Simulation summary

When SrPtZn (space group Ima2) (-0.8% biaxial strain parallel to (001)) is calculated with SevenNet-l3i5 (machine-learned potential), the energy difference ΔE with respect to the unstrained lattice is 0.814 meV per atom and the average in-plane stress (tensile positive) is -0.705 GPa.